DFT results

DFT (r2SCAN) run on La3Th2Ga3 (space group P4/mbm, #127), without spin polarization finished: mass density = 7.86 g/cm^3, E_coh = 4.48 eV atom⁻¹, DOS(EF) = 0.891 per eV per atom
DFT (r2SCAN) run on SrW3 (space group P4/nmm, #129) finished: mass density = 10.28 g/cm^3, E_hull (compound itself excluded from the hull) = 100 meV atom⁻¹, E_coh = 6.32 eV atom⁻¹, DOS(EF) = 0.45 per eV per atom
DFT (r2SCAN) run on La3Rh2Pt (space group C2/c, #15) finished: mass density = 9.36 g/cm^3, E_hull (compound itself excluded from the hull) = 18 meV atom⁻¹, E_coh = 5.67 eV atom⁻¹, DOS(EF) = 0.47 per eV per atom
DFT (r2SCAN) run on InRhTiO5 (space group Cc) finished: mass density = 6.22 g/cm^3, E_hull (compound itself excluded from the hull) = 55 meV atom⁻¹, E_coh = 5.39 eV atom⁻¹
SCAN run on anti-CdCl2-type cesium monoxide finished: mass density = 4.65 g/cm^3; vs expt.: density = 4.65 g/cm³ (hexagonal, 298 K)
DFT (r2SCAN) run on L21 ScAu2In finished: mass density = 12.02 g/cm^3, E_hull (compound itself excluded from the hull) = 17 meV atom⁻¹, E_coh = 4.00 eV atom⁻¹, DOS(EF) = 0.43 per eV per atom
DFT (r2SCAN) run on Ta3Ni2Ga (space group C2/m, #12) finished: mass density = 13.89 g/cm^3, E_hull (compound itself excluded from the hull) = 8 meV atom⁻¹, E_coh = 6.32 eV atom⁻¹, DOS(EF) = 0.62 per eV per atom
hybrid DFT (HSE06) run on Mg3Mn2N4 (space group Pmmn, #59) finished: mass density = 4.22 g/cm^3
DFT (r2SCAN) run on Y2Zn2O5 (space group Pbcn, #60) finished: mass density = 5.34 g/cm^3, E_hull (compound itself excluded from the hull) = 85 meV atom⁻¹, E_coh = 5.61 eV atom⁻¹
r2SCAN+U+rVV10 run on Mg3Co9Si16O39(CN)F9 (space group P1, #1) finished: mass density = 3.38 g/cm^3, E_hull (compound itself excluded from the hull) = 42 meV atom⁻¹
DFT (r2SCAN) run on chalcopyrite BeSiAs2 (space group I-42d, #122) finished: mass density = 4.10 g/cm^3, E_hull (compound itself excluded from the hull) = -118 meV atom⁻¹, E_coh = 3.85 eV atom⁻¹
DFT (r2SCAN) run on Tl2Bi2Te (space group R-3m, #166) finished: mass density = 8.61 g/cm^3, E_hull (compound itself excluded from the hull) = 31 meV atom⁻¹, E_coh = 2.39 eV atom⁻¹, DOS(EF) = 0.04 per eV per atom